Calculated properties

compound	space group	theory	min. P–1NN distance [Å]	first-shell P bond distance (max.) [Å]
CH7P7O4	Pc	HSE06+D3	1.405	2.269
AsGa4PSb2	Cm	DFT-r2SCAN	2.360	2.471